Computed values

When SiCl$_{4}$ (space group No. 121) is calculated with rVV10, the theoretical electronic band gap is 5.09 eV. We ran PET-OMat-S (machine-learned potential) on Ga$_{2}$Al$_{2}$PSb$_{3}$ (space group No. 42) and found that its transverse wave speed c$_{T}$ in a polycrystalline solid is 2.668 km s⁻¹ and its Debye temperature (elastic) is 292.2 K. We ran r2SCAN on AgHg$_{2}$GaTe$_{4}$ (space group No. 121) (+1.2% (001) biaxial strain) and found that its elastic strain energy is 1.227 meV/atom and its ⟨σ$_{∥}$⟩ (tension positive) is 0.485 GPa. We ran MACE-MPA-0 (machine-learned potential) on MoAs$_{2}$ (space group No. 187) (lattice parameters set to CrAs$_{2}$ values) (remark: doubtful: it relaxed to a cell whose proportions differ from the given one's by over 8%; without LO-TO splitting) and found that its ω$_{max}$(Γ) is 363 1/cm.